Task: estimate the r²SCAN+rVV10 result for the band of the antisymmetric deformation of CH3 bonded to C (mixed with the scissor of CH2 bonded to C and N; 3 modes per cell) at the reacting site after the step (O)2Hf(NEtMe)2* + H2O → (O)2Hf(NEtMe)(OH)* + HNEtMe (earlier: Hf(NEtMe)4 binds at O-H and loses NEtMe as HNEtMe, then the grafted group loses NEtMe as HNEtMe to another O-H) on amorphous SiO2 with 4.1 OH per nm² (1.5 nm² cell) (remark: not checked against measurements; one small patch, and a learned potential made the glass; the product may have lower forms).
Answer: IR intensity per cell with the field normal to the surface 6.6 km/mol

Task: estimate the LAK on r²SCAN geometries result for an O atom (bonded to 3 In; 3.86 Å from the defect) at interstitial H (charge -1; as H on metal; nearest metals In at 1.9 Å, In at 2.1 Å, Ga at 2.3 Å, Ga at 2.6 Å and In at 2.8 Å) in amorphous phase of In-Ga-Zn-O with 10:1:1 cation stoichiometry (remark: such values missed their lab check; a learned potential made the glass; usually not the lowest form at this charge).
Answer: ¹⁷O quadrupolar coupling constant C_Q 4.69 MHz

Q: What does rev-vdW-DF2 give for the N adatom on the Si-terminated ZrSi2(021) surface (c < a < b, 1.6 N nm⁻², lowest-energy position)?
A: The r(N–nearest Zr) is 2.26 Å.

Q: What does RPBE give for an ordered alloy with titanium at a site fraction x = 1/16 on the copper sublattice of copper (space group Fm-3m) (neutral Cu15Ti cell with Im-3m symmetry, [110] tension, lateral contraction and shears free to relax)?
A: The true stress at 1% elongation is 1.04 GPa, the true stress at 2.5% elongation is 2.30 GPa, the true stress at 5% elongation is 3.55 GPa, the true stress at 6.2% elongation is 3.80 GPa, the true stress at 6.9% elongation is 3.83 GPa and the true stress at 7.5% elongation is 3.80 GPa.

Task: estimate the rev-vdW-DF2 result for AlH(CH3)2 adsorbed on Al-terminated Al3Ta(110) precovered with 3.6 N(CH3)2 per nm² (1.4 nm² cell) (remark: this method missed its lab check on clean surfaces).
Answer: ΔE_ads (negative for stable adsorption) -1.03 eV and change in E_ads with respect to the pristine surface (positive = less strongly bound) 0.67 eV

Task: estimate the r²SCAN+rVV10 result for hydroxylated α-Al2O3(1-102), with 4.1 terminal OH and 4.1 bridging OH per nm², after adsorbing 0.8 HF per nm² (1.22 nm² supercell) (remark: from a provisional projection; the starting surface has a lower form).
Answer: mean F-Al ICOHP for added fluorine bonded to 1 Al -6.57 eV and mean ICOBI per F–Al bond, added F with 1 Al neighbours 0.48

Q: What does optB86b-vdW on r²SCAN geometries give for Mg_{Ni} in trinickel silicide (space group Pm-3m) (chemical-potential range limited by precipitation of the pure elements or by vacancies forming spontaneously, without other compounds as competing phases) (remark: not checked against measurements)?
A: The dissolution energy of Mg from bulk Mg (Ni-rich) is 0.75 eV and the dissolution energy of Mg from bulk Mg (Si-rich) is 0.15 eV.

Task: estimate the RPBE on r²SCAN geometries result for the recoil ejection of SiH3 from the surface of silicon (110) terminated by hydrogen on each top silicon atom, then given 3.2 more hydrogen atoms per nm² (surface-normal impulse toward the vacuum on all of SiH3, linked to the slab by 1 Si–Si bond, its Si located 0.91 Å below the uppermost atom, 1.25 nm² cell at 0 K) (remark: the same calculation in r2SCAN missed its lab check on differences between elements' cohesive energies).
Answer: energy cost of removing a neutral SiH3 group with both fragment and surface held rigid 2.55 eV

Task: estimate the rev-vdW-DF2 result for the band of the C-H stretch of CH2 bonded to C and Ga (the lower in wavenumber of 2 such; one mode per cell) at the reacting site after the step O-H* + GaEt3 → O-GaEt2* + C2H6 on hydroxyl-terminated monoclinic HfO2(-111) with 2.3 terminal and 2.3 bridged OH per nm² (1.3 nm² surface cell) (remark: such values missed their lab check in r2SCAN+rVV10; the product may have lower forms).
Answer: band position (harmonic approximation) 2870 1/cm

Q: What does r²SCAN give for an H atom (of a hydroxyl; nearest O at 1.007 and 1.60 Å; its O has Zn at 1.98 Å (which has 4 O), Zn at 2.00 Å (4 O), In at 2.20 Å (5 O)) at interstitial H (charge +1; as a hydroxyl; nearest metals Zn at 2.4 Å, Zn at 2.4 Å, In at 2.6 Å, Ga at 2.7 Å and In at 2.9 Å) in amorphous phase of In-Ga-Zn-O with 5:1:6 cation stoichiometry (remark: such values missed their lab check, which had only other elements; a learned potential made the glass)?
A: The nuclear quadrupole coupling constant C_Q of ²H is 0.175 MHz and the electric-field-gradient (EFG) asymmetry η is 0.05.

Q: What does B2GP-PLYP-D3(BJ)//ωB97X-D3(BJ) give for the gas-phase dissociative ionization e⁻ + ZrH(vinyl)3 → Zr(vinyl)3 + H⁺ + 2 e⁻ (remark: not checked against measurements)?
A: The thermochemical threshold at 0 K is 16.55 eV.

Task: estimate the HSE06 result for Tc_{Ti} in rutile titanium dioxide (space group P42/mnm) (charge +2, spin 1/2, about C2 symmetry, nucleus: Ti with 6 O at 1.87 to 2.04 Å, 3.04 Å from the atom with the most spin, mean of 2 alike) (remark: hardly checked against measurements for such a metal).
Answer: principal value of A(⁴⁷Ti) with the smallest magnitude -9.34 MHz, principal value of A(⁴⁷Ti) with the second-largest magnitude -10.4 MHz, largest-magnitude principal value of the ⁴⁷Ti hyperfine tensor -13.2 MHz and core correction A1c to the isotropic ⁴⁷Ti HFCC 0.24 MHz